r2SCAN+rVV10//rev-vdW-DF2 gives the elementary step CNH$_{2}$* + * → NH$_{2}$* + C* on Rh(111) (remark: the same calculation in rev-vdW-DF2 missed its lab check; the slab's lower magnetic state isn't used) an E$_{TS}$ − E$_{IS}$, with the adsorbed reactant as initial state of 1.77 eV.
r2SCAN+rVV10//rev-vdW-DF2 gives the reaction Ir(CH3C(O)CC(CH3)O)(acac)* → Ir(acac)* + CH3C(O)CC(CH3)O* on Ir(111) (acac: acetylacetonate) (remark: the same calculation in rev-vdW-DF2 missed its lab check) an E$_{TS}$ − E$_{IS}$, with the adsorbed reactant as initial state of 0.96 eV.
rev-vdW-DF2 predicts that the reaction Ru(PhEt)(chd)* → Ru(cyclo[CH2CHCHCHCHCH])(PhEt)* + H* on Ru(0001) precovered with 0.6 PhEt per nm² (1.59 nm² cell, PhEt: ethylbenzene, chd: 1,3-cyclohexadiene) (remark: this method missed its lab check on clean surfaces' barriers) has an E$_{TS}$ − E$_{IS}$, with the adsorbed reactant as initial state of 1.05 eV and a transition-state destabilisation relative to the clean surface, both energies referenced to the gas (positive = less stable) of 0.15 eV.
RPBE//rev-vdW-DF2 predicts that HCHO(a) → HCO(a) + H(a) on NiAl(110)-Al/Ni has an E$_{TS}$ − E$_{IS}$, with the adsorbed reactant as initial state of 0.71 eV and an E$_{TS}$ relative to the gas-phase reactant of 0.28 eV.
rev-vdW-DF2 gives the reaction Mo(CH2CHCH2)Cp(CO)2* → Mo(cyclo[CCHCHCHCH])(CH2CHCH2)(CO)2* + H* on Mo(110) precovered with 1.7 (Cp) per nm² (1.75 nm² cell) (remark: this method missed its lab check on clean surfaces' barriers; an adsorbed state may be short-lived) an E$_{TS}$ − E$_{IS}$, with the adsorbed reactant as initial state of 1.14 eV.
optB88-vdW//rev-vdW-DF2 gives surface decomposition of SiI$_{3}$OH* to SiI$_{2}$OH* + I* on the Si termination of tetragonal-phase MoSi$_{2}$(112) (remark: the same calculation in rev-vdW-DF2 missed its lab check) an E$_{TS}$ − E$_{IS}$, with the adsorbed reactant as initial state of 0.29 eV and an E$_{TS}$ relative to the gas-phase reactant of -0.63 eV.
rev-vdW-DF2 predicts that the reaction CuCl* → Cu* + Cl* on Al-terminated θ-CuAl2(001) precovered with 15.7 Al per nm² (1.46 nm² surface supercell) (remark: this method missed its lab check on clean surfaces' barriers; the surface itself rearranges; an adsorbed state may be short-lived; it may split as it lands) has an E$_{TS}$ − E$_{IS}$, with the adsorbed reactant as initial state of 0.05 eV.
r2SCAN+rVV10//rev-vdW-DF2 predicts that CH$_{3}$CHCHC(a) → CH$_{2}$CHCHC(a) + H(a) on IrAl(110)-Al/Ir (remark: the same calculation in rev-vdW-DF2 missed its lab check) has an E$_{TS}$ − E$_{IS}$, with the adsorbed reactant as initial state of 0.73 eV.
rev-vdW-DF2 predicts that the bond scission of adsorbed CHOH that gives CH* and OH* on the Si-terminated (110) surface of Mo$_{5}$Si$_{3}$ (remark: this method missed its lab check) has an E$_{TS}$ − E$_{IS}$, with the adsorbed reactant as initial state of 0.05 eV.
RPBE//rev-vdW-DF2 predicts that the elementary step CH$_{2}$C(C)CH(ad) → CH$_{2}$CC(ad) + CH(ad) on ε-TaN(10$\bar{1}$1) terminated by N atoms has an E$_{TS}$ − E$_{IS}$, with the adsorbed reactant as initial state of 1.44 eV.
r2SCAN+rVV10//rev-vdW-DF2 predicts that *CH$_{2}$N → *HCN + *H on Al$_{3}$Ta(110) (Al-terminated) (remark: the same calculation in rev-vdW-DF2 missed its lab check) has an E$_{TS}$ − E$_{IS}$, with the adsorbed reactant as initial state of 1.69 eV.
RPBE//rev-vdW-DF2 gives loss of a C atom from CNH* to the Si-terminated TaSi$_{2}$(10$\bar{1}$2) surface, leaving NH* + C* (remark: the barrier may be far too high, as the path may not begin at the reactant's lowest pose) an E$_{TS}$ − E$_{IS}$, with the adsorbed reactant as initial state of 1.20 eV.
RPBE//rev-vdW-DF2 predicts that SiHCl* → SiH* + Cl* on Ru/Si-terminated RuSi(110) with the CsCl structure (remark: the saddle has no imaginary mode on a rigid slab; the top lies below the separated reactants or products) has an E$_{TS}$ − E$_{IS}$, with the adsorbed reactant as initial state of 0.74 eV.
optB88-vdW//rev-vdW-DF2 gives the reaction SiBr3Cl* → SiBr3* + Cl* on Si-terminated C54-TiSi2(111) (remark: the same calculation in rev-vdW-DF2 missed its lab check) an E$_{TS}$ − E$_{IS}$, with the adsorbed reactant as initial state of 0.59 eV and an E$_{TS}$ relative to the gas-phase reactant of 0.00 eV.
r2SCAN+rVV10//rev-vdW-DF2 predicts that *TiBr$_{2}$ → *TiBr + *Br on Al$_{3}$Ti(110) (Al-terminated) (remark: the same calculation in rev-vdW-DF2 missed its lab check; the program warned about an electronic state) has an E$_{TS}$ − E$_{IS}$, with the adsorbed reactant as initial state of 0.68 eV.
rev-vdW-DF2 predicts that the C$_{2}$H$_{5}$* → CH$_{3}$* + CH$_{2}$* step on the ScSi(010) slab with Sc and Si in its terminating layer (bulk axis order c < a < b) (remark: this method missed its lab check) has an E$_{TS}$ − E$_{IS}$, with the adsorbed reactant as initial state of 2.06 eV.